With DFT-PBE, we obtain for In7P5As2 (R3m) (+1% biaxial strain in the (0001) plane) a calculated Eg of 0.0 eV. Calculations on In3NPAs (P3m1) with PET-MAD-S 1.6 (machine-learned potential) yield an elastic modulus C44 of 26.02 GPa, a VRH Poisson's ratio of 0.319, a Vickers hardness (empirical model) of 4.647 GPa, a vL (polycrystal) of 4.542 km s⁻¹, a polycrystalline transverse sound velocity of 2.341 km s⁻¹ and a Debye temperature from elastic constants of 274.9 K. Calculations on orthorhombic LuIn2N3 (Immm) with MACE-MPA-0 (machine-learned potential) yield an E_form of -0.5 eV atom⁻¹. In experiments on unstrained MgSe (rock salt, Fm-3m), the density is 4.21 g/cm³. Calculations on B1 MgSe ([110] axis strained uniaxially by +0.75%) with DFT-PBE yield a ρ of 4.087 g cm⁻³, an average nearest-neighbor distance of 2.749 angstrom, a shortest Se–X distance (X in the first shell) of 2.749 angstrom, a longest Se–neighbour distance in the first coordination sphere of 2.762 angstrom and a ⟨ε⊥⟩ of -0.164 %. Calculations on orthorhombic ordered Ba0.5Sr0.5ZrO3 (Pmm2) with rigid-ion Morse (force field) (remark: doubtful; without LO-TO splitting) yield a maximum zone-center phonon frequency (no LO-TO splitting) of 871 1/cm. Calculations on hexagonal CuGa2GeN4 (P-6m2) (using the CuGa2SiN4 cell parameters) with DFT-PBEsol yield an average nearest-neighbor distance of 1.882 angstrom and a mean distance between the germanium site and the 5 closest atoms of 1.933 angstrom. Calculations on Au2In3Sn (R3m) (+1% uniaxial strain along [1-100]) with DFT-PBEsol yield a unit-cell edge length a of 4.671 angstrom, a lattice parameter c of 22.75 angstrom, a ρ of 10.00 g cm⁻³, an average nearest-neighbor distance of 2.830 angstrom, a shortest In–X distance (X in the first shell) of 2.814 angstrom and a longest In–neighbour distance in the first coordination sphere of 2.882 angstrom. Experiment gives AgCl (Fm-3m) a Poisson's ratio of 0.41 (cerargyrite), a longitudinal speed of sound of 3.132 km/s (rock salt, 293 K, Hill average of single-crystal constants, ultrasonic pulse), a transverse speed of sound of 1.194 km/s (rock salt, 293 K, Hill average of single-crystal constants, ultrasonic pulse) and a Debye temperature of 180 K (calorimetric, Debye fit near T = 0.3 theta). Calculations on rock-salt AgCl with DFT-PBEsol yield a VRH Poisson's ratio of 0.435, a vL (polycrystal) of 3.380 km s⁻¹, a polycrystalline transverse sound velocity of 1.145 km s⁻¹ and a Debye temperature from elastic constants of 142.4 K.